Simulation summary

Compound; Method; Remark; Bond dissociation energy at 0 K [eV]
the gas-phase dissociation SiO(OH)2 → SiO(OH) + OH; ωB97M-V//ωB97X-D3(BJ); not checked against measurements; 5.40
gas-phase dissociation InMe3(C2H4) → InMe3 + C2H4; CCSD(T)//ωB97X-D3(BJ); not checked against measurements; 0.27